Calculated properties

AlAsGaSb (space group #65); DFT-LDA (remark: doubtful: it includes the strain energy of another functional's geometry); energy of mixing from Al2SbAs and Ga2SbAs in the Cmmm structure 10.38 meV/atom
AlAs2Ga3Sb2 (space group #38); HSE; energy of mixing from Al2SbAs and Ga2SbAs in the Cmmm structure 4.164 meV/atom